Ni vacancy on Al-terminated D513 Ni2Al3(10-11), most stable termination, unreconstructed | GGA-PBEsol (remark: the same calculation in r2SCAN missed its lab check on pure metals' adatoms; a lower path may exist; may not be converged with the cell's size) | migration barrier (along [010]) 1.85 eV | activation energy of diffusion, formation plus migration (along [010], stoichiometric crystal at 300 °C) 2.21 eV | migration barrier counted from the lowest metastable state on its path (along [010]) 1.81 eV
MoN (Pnma, #62), Li<sub>i</sub> diffusion, a > c > b | RPBE on r²SCAN geometries (remark: not checked against measurements; the perfect host can distort, which makes this less sure) | migration barrier (along [010]) 2.60 eV | upper bound on the migration barrier (in all three dimensions) 3.26 eV | solution energy at the highest saddle (against bulk Li) 5.21 eV
Mo<sub>2</sub>C (Pbcn, #60), Sb diffusing by the vacancy mechanism, Mo-site substitution plus Mo vacancy, a < c < b cell convention | optB86b-vdW on r²SCAN geometries (remark: not checked against measurements; activation energies built on it missed their lab check) | migration barrier (along [100]) 4.22 eV | upper bound on the migration barrier (within the (010) plane) 4.28 eV | upper bound on the migration barrier (in all three dimensions) 4.35 eV | top of the highest hop in which the guest moves (above the lowest guest-vacancy pair) 3.99 eV
MoC (P-6m2, #187), Be<sub>i</sub> diffusion | RPBE on r²SCAN geometries (remark: not checked against measurements) | migration barrier (within the (001) plane) 4.26 eV | upper bound on the migration barrier (in all three dimensions) 5.79 eV | solution energy at the highest saddle (against bulk Be) 4.71 eV